{"formula": "rhombohedral MgZnO2", "sg": "R-3m", "case": "ε_biax = -1.5% in the (0001) plane", "xc": "r²SCAN", "⟨ε_∞⟩": 3.683}
{"formula": "cubic GeSi5N8", "sg": "F-43m", "xc": "LDA", "⟨ε_∞⟩": 5.463, "directionally averaged long-wavelength refractive index": 2.337, "optical birefringence (extraordinary minus ordinary)": 0.000}
{"formula": "rhombohedral ZrSi2N4", "sg": "R3m", "case": "ε_biax = +2.4% in the (0001) plane", "xc": "r²SCAN", "⟨ε_∞⟩": 6.848, "directionally averaged long-wavelength refractive index": 2.617, "optical birefringence (extraordinary minus ordinary)": 0.102}
{"formula": "tetragonal ScAlN2", "sg": "P4/mmm", "case": "ε_biax = +1% in the (110) plane", "xc": "PBE", "remark": "doubtful", "⟨ε_∞⟩": 9.311}
{"formula": "tetragonal Tl2InGaSe4", "sg": "I-42m", "case": "+1.5% uniaxial strain parallel to [001]", "xc": "PBE", "remark": "doubtful", "⟨ε_∞⟩": 9.017, "directionally averaged long-wavelength refractive index": 3.003}
{"formula": "wurtzite AlSb", "experiment": "AlSb (cubic, F-43m): electronic permittivity 9.88", "xc": "LDA", "remark": "doubtful", "⟨ε_∞⟩": 11.54}
{"formula": "LiCl", "sg": "P63mc", "case": "-0.8% uniaxial strain along [0001]", "experiment": "unstrained LiCl (NaCl type, Fm-3m): electronic permittivity 2.7 (infrared reflectivity oscillator fit)", "xc": "PBEsol", "⟨ε_∞⟩": 2.496}
{"formula": "hexagonal BiAgO2", "sg": "P6_3/mmc", "xc": "r²SCAN", "⟨ε_∞⟩": 5.995, "directionally averaged long-wavelength refractive index": 2.448}
{"formula": "rhombohedral Al2PAs", "sg": "R3m", "case": "ε_biax = +1% in the (0001) plane", "xc": "PBE", "⟨ε_∞⟩": 8.797}
{"formula": "trigonal W4S7Se", "sg": "P3m1", "case": "ε_biax = +0.8% in the (0001) plane", "xc": "PBE+D3(BJ)", "remark": "doubtful", "⟨ε_∞⟩": 11.95}
{"formula": "monoclinic CdHgI4", "sg": "C2/m", "xc": "PBE+D3(BJ)", "remark": "doubtful", "⟨ε_∞⟩": 6.118, "directionally averaged long-wavelength refractive index": 2.474}
{"formula": "cubic Ba2ZrTiO6", "sg": "Fm-3m", "case": "+1.6% biaxial strain parallel to (110), zero out-of-plane strain", "xc": "PBEsol", "⟨ε_∞⟩": 5.709, "directionally averaged long-wavelength refractive index": 2.389}
{"formula": "ZrGeO4", "sg": "P-4m2", "xc": "PBE", "remark": "doubtful", "⟨ε_∞⟩": 6.136, "directionally averaged long-wavelength refractive index": 2.477}
{"formula": "AgI", "sg": "F-43m", "case": "started as I-4m2", "experiment": "electronic permittivity 4.72 (zinc blende)", "xc": "PBE+D3(BJ)", "⟨ε_∞⟩": 5.272}
{"formula": "hexagonal InGaS2", "sg": "P-6m2", "xc": "PBE+D3(BJ)", "remark": "doubtful", "⟨ε_∞⟩": 6.978, "directionally averaged long-wavelength refractive index": 2.642}
{"formula": "CaPbTe2", "sg": "P4/mmm", "xc": "PBE", "remark": "doubtful", "⟨ε_∞⟩": 15.53, "directionally averaged long-wavelength refractive index": 3.941}